Simulation summary

r2SCAN ΔSCF on r2SCAN+rVV10 geometries run on (0001) face of wurtzite-structure ZnO after hydroxylation, carrying 5.6 OH bridges per nm², surface Zn atom (bonded to 3 O, and to O of the adsorbate; 1.3 Å below the adsorbate-free surface's top heavy atom) beside intact adsorbed EtOH, coverage 0.92 per nm² (remark: the slab has an unscreened polarization field; at best metastable, as a reacted form is lower; a bond of the surface opens) finished: final-state term of ΔE_B(Zn 2p3/2) relative to the substrate peak = 0.20 eV